DFT results

| Formula | System | Functional | Remark | Net spin moment of the cell [μB] | Largest spin moment on one atom [μB] |
|---|---|---|---|---|---|
| GeSb2Se4 | I substituting for Se (site 4 of 4) in a sheet, 1 in 16 | rev-vdW-DF2 | doubtful | 0.373 | 0.014 |